Computed values

Q: What does r2SCAN give for Sr2B2O5 [Immm]?
A: The r2SCAN band gap without spin-orbit coupling is 3.62 eV.

Q: What does r2SCAN give for LiCaYS3 [C2/m]?
A: The r2SCAN band gap without spin-orbit coupling is 1.92 eV.

Task: estimate the r2SCAN result for LiYb2Cl5 [C2/c].
Answer: r2SCAN band gap without spin-orbit coupling 1.59 eV

Q: What does r2SCAN give for monoclinic YTeO₄F [C2/m, #12]?
A: The r2SCAN band gap without spin-orbit coupling is 3.59 eV.

Q: What does r2SCAN give for Sr2Bi2O5 [Pnma]?
A: The r2SCAN band gap without spin-orbit coupling is 2.67 eV.

Task: estimate the r2SCAN result for monoclinic C₃H₁₀CdNO₇P [Cc, #9].
Answer: r2SCAN band gap without spin-orbit coupling 5.30 eV

Q: What does r2SCAN give for MgSb2O4 [P42/mbc]?
A: The r2SCAN band gap without spin-orbit coupling is 2.82 eV.

Q: What does r2SCAN give for triclinic C₂₂H₃₂N₆O₆ [P1̄, #2]?
A: The r2SCAN band gap without spin-orbit coupling is 3.22 eV.

Q: What does r2SCAN give for TlBeCl3 [C2/m]?
A: The r2SCAN band gap without spin-orbit coupling is 4.42 eV.

Task: estimate the r2SCAN result for monoclinic SrZrGeO₅ [C2/c, #15].
Answer: r2SCAN band gap without spin-orbit coupling 4.35 eV

Task: estimate the r2SCAN result for orthorhombic Y₄GeO₈ [Pnma, #62].
Answer: r2SCAN band gap without spin-orbit coupling 4.00 eV

Task: estimate the r2SCAN result for monoclinic K₂CeAu₂Se₄ [C2/m, #12].
Answer: r2SCAN band gap without spin-orbit coupling 0.17 eV